First-principles data

orthorhombic ruthenium silicide (Ru2Si) (Pnma), native Ru interstitial (Ru_{i})
functional: DFT-PBEsol
remark: the same calculation in r2SCAN missed its lab check on diffusion in compounds; its lowest form is Ru on Si's site plus Si interstitial; the path runs obliquely to this direction
migration barrier (along c): 1.19 eV
activation energy of diffusion, formation plus migration (along c, stoichiometric crystal at 300 °C): 4.82 eV
migration barrier counted from the lowest metastable state on its path (along c): 0.28 eV